First-principles data

Formula & Space group & System & Functional & Remark & Result \\
\hline
CH3CH2CH2C adsorbed on Al/Ni-terminated NiAl(110) & - & - & RPBE//rev-vdW-DF2 & the same calculation in rev-vdW-DF2 missed its lab check & formation energy referenced to gas-phase CH₄ and H₂ 4.33 eV \\
Hf₀.₅Zr₀.₅O₂(100) thin-film capacitor (tetragonal P42/nmc phase, W(110) electrodes, short-circuited) & - & 8 cation planes thick, ordered alloy, clamped to the polar phase's lattice, pseudocubic indices, fourfold axis in the plane along the polar phase's long axis, bcc W strained to fit the film, abrupt single-domain model & RPBE on r²SCAN+rVV10 geometries & not checked against measurements & electric field across the film thickness (magnitude) 0.1 MV/cm \\
alpha-quartz SiO₂ & P3₂21 & Si interstitial (Siᵢ), charge +2 & r²SCAN & such values missed their lab check; the frozen core may make Si's shifts 10 to 20% too large & initial-state Si 2p core-level binding energy shift relative to the pristine crystal for an atom 1.6 Å from the defect center 2.44 eV; initial-state Si 2p core-level binding energy shift relative to the pristine crystal for an atom 1.9 Å from the defect center 1.23 eV; initial-state Si 2p core-level binding energy shift relative to the pristine crystal for an atom 2.7 Å from the defect center 1.69 eV; initial-state Si 2p core-level binding energy shift relative to the pristine crystal for an atom 3.2 Å from the defect center 1.59 eV; initial-state Si 2p core-level binding energy shift relative to the pristine crystal for an atom 3.4 Å from the defect center 1.36 eV; initial-state Si 2p core-level binding energy shift relative to the pristine crystal for an atom 3.5 Å from the defect center 1.30 eV \\
SiCl₃ + NH₃ abstraction channel of the gas-phase SiHCl₃ + NH₂ reaction & - & - & transition-state theory with Eckart tunneling on r²SCAN-D4//ωB97X-D3(BJ) & - & log₁₀[k∞(100 °C)/(cm³ molec⁻¹ s⁻¹)] -12.3; log₁₀[k∞(200 °C)/(cm³ molec⁻¹ s⁻¹)] -12.3; log₁₀[k∞(300 °C)/(cm³ molec⁻¹ s⁻¹)] -12.3; log₁₀[k∞(400 °C)/(cm³ molec⁻¹ s⁻¹)] -12.3 \\
a shorted capacitor of polar (Pca21) Hf0.5Zr0.5O2 (001) between Ti-ended TiN(111) electrodes & - & 8 cation planes thick, ordered alloy, rock-salt TiN strained to fit the film, abrupt single-domain model, polarization counted from cubic fluorite, with 1 O added for each outermost cation at its top interface, polarized toward the top interface, at the interface that the polarization points away from & r²SCAN+rVV10 & not checked against measurements & interfacial O–Ti contact density (O in the film, Ti in the electrode) 22.7 per nm²; smallest interatomic separation between film-side O and electrode-side Ti 2.08 Å; mean separation of film O and electrode Ti atoms in contact across the interface 2.16 Å; interfacial Zr–Ti contact density (Zr in the film, Ti in the electrode) 13.9 per nm²; smallest interatomic separation between film-side Zr and electrode-side Ti 2.90 Å; mean separation of film Zr and electrode Ti atoms in contact across the interface 3.46 Å \\
F on O's site in amorphous InGaZnO4 of low density (5.24 g/cm³) & - & charge +1, as a fluoride ion, with F bonded to In at 2.11 Å, Zn at 2.25 Å, Zn at 2.28 Å, In at 2.29 Å & r²SCAN & a learned potential made the glass & highest local vibrational mode frequency of the defect (harmonic, frozen host) 403 cm-1; Bader charge of that F -0.80 e \\
gas-phase Si(SiH₃)Cl₃ fragmenting into Si(SiH₃)Cl₂ and atomic chlorine & - & - & ωB97M-V//ωB97X-D3(BJ) & not checked against measurements & bond dissociation energy at 0 K 4.65 eV \\
free-standing (110)-cut slab of CaF₂-type CeO₂ (Fm-3m) containing 8 cation planes & - & with 4 H2O taken up on each face per 42 Å² cell & r²SCAN+rVV10 & this method missed its lab check & surface formation energy (mean of both faces, relative to the crystal and free H2O at 0 K) -0.2 J m-2; reaction energy per H₂O taken up by the bare film (negative if exothermic) -1.086 eV \\
an N dangling bond (backed by two Al and one Ga) near the interface of Si3N4 on the polar faces of Al0.25Ga0.75N & - & 0.8 Å into the Al0.25Ga0.75N from interface 2, the N face, (000-1), of Al0.25Ga0.75N against Si3N4, total charge 0, reaction: N• + H2 → N-H + H & HISS & one path at one site in one model; the released atom ends up bonded, not free; the start is hardly a minimum; not checked against measurements & Ea (forward) 0.08 eV \\
β-Si3N4 & P63/m & Ge on Si's site next to a vacancy of Si, charge -2, on the N site with 3 Si at 1.73 Å, atom: N with 1 N at 1.49 Å, 1 Si at 1.76 Å and 1 Ge at 1.80 Å, part of the defect & r²SCAN ΔSCF & such values missed their lab check & ΔEB(N 1s) relative to the perfect-crystal N site average 0.17 eV; N 1s initial-state CLS vs. site-averaged N in the defect-free host 0.40 eV; final-state term of the N 1s CLS (referenced to the mean of all N sites in the defect-free bulk) -0.23 eV \\
gas-phase fragmentation of the CrOCl⁻ anion to CrCl⁻ and atomic oxygen & - & - & ωB97M-V//ωB97X-D3(BJ) & not checked against measurements; unsure, as CCSD(T) disagrees; a ground state's spin is unsure & 0 K dissociation energy 5.55 eV \\
clean (110) facet of W & - & reaction Hf(NMe2)4 → Hf(NMe2)3* + NMe2* (Hf(NMe2)4 = tetrakis(dimethylamido)hafnium) at a full inhibitor layer of butanal (bound by butanal → C4H7O* + ½ H2; 4.0 per nm²), less one molecule per cell,, 1.48 nm² cell, gas at 10 Pa & transition-state theory on r²SCAN+rVV10 & not checked against measurements; with estimated vibrations & log10 of the prefactor of the reaction from the adsorbed state in s⁻¹ at 250 °C 8.2; log10 of the surface reaction rate constant relative to the adsorbed state, k in s⁻¹, T = 250 °C 5.8 \\